{"formula": "tetragonal Nb₃Ir₂Pd", "sg": "P4/mmm", "xc": "r²SCAN", "absorption of a small sphere in water (400 to 700 nm) [μm²/μm³]": 11, "absorption of a small sphere in water (700 to 1350 nm) [μm²/μm³]": 4.6}
{"formula": "trigonal ordered Ba₀.₅Ca₀.₅CuAs", "sg": "P-3m1", "xc": "r²SCAN", "volume [Å³ per atom]": 22.3}
{"formula": "monoclinic La₂Cu₂Al", "sg": "C2/c", "xc": "r²SCAN", "reflectance (450 nm) [%]": 54, "reflectance (550 nm) [%]": 62, "reflectance (633 nm) [%]": 64, "reflectance (650 nm) [%]": 64}
{"formula": "orthorhombic NiAu₅", "sg": "Cmmm", "xc": "r²SCAN", "states at Fermi level with spin-orbit coupling [per eV per atom]": 0.43}